DFT results

[ωB97X-D3(BJ)] reactant complex of the gas-phase protolysis Ru(Me-amd)2(CO)2 + HN(CH3)2 → Ru(N(CH3)2)(Me-amd)(CO)2 + HMe-amd, singlet; HMe-amd: N,N'-dimethylacetamidine, Me-amd: N,N'-dimethylacetamidinate: Ru-N distance (bond that the reaction breaks) = 2.09 Å, Ru-N Mayer bond order (bond that the reaction breaks) = 0.55, H-N distance (bond that the reaction breaks) = 1.04 Å, H-N Mayer bond order (bond that the reaction breaks) = 0.87, Ru-N distance (bond that the reaction forms) = 2.18 Å, Ru-N Mayer bond order (bond that the reaction forms) = 0.40